Compound  Space group  System  Method  Result
CuSb3  R-3m  (10-17) surface  r²SCAN+rVV10  surface energy 0.6 J/m2
CaTh3P4  Cmmm  (010) slab  r²SCAN+rVV10  surface energy 1.0 J/m2
MgBeSn2P4  I-4  -  BSE on r²SCAN  linear dichroism of the P K edge 0.04 Mb; depth of the P K edge's first peak under the conduction band by the Bethe-Salpeter equation 0.2 eV
KErTe2  R-3m  -  Meep, on r²SCAN+rVV10 with the gap of HSE06  wire-grid extinction ratio at 193 nm 30.3 dB; wire-grid transmittance at 193 nm 27 %